Simulation summary

free-standing Hf₀.₅Zr₀.₅O₂ slab (parent phase: polar orthorhombic Pca21, orientation: (001), cation layers: 2), polar axis c, Hf and Zr in alternate planes, with 2 × (O replaced by 2 F) on each face per 26 Å² cell, faces named by its polarization as cut / r2SCAN+rVV10 (remark: not checked against measurements; the film left that phase as it relaxed, and what it became depends on the search) / excess normal force per unit width per face along the 5.04 Å cell edge (positive in tension): -0.37 N/m / half the slab's total excess 2D stress perpendicular to the 5.04 Å lattice vector (tensile positive): -1.48 N/m / absolute in-plane excess shear stress per surface parallel to the 5.04 Å cell edge: 0.01 N/m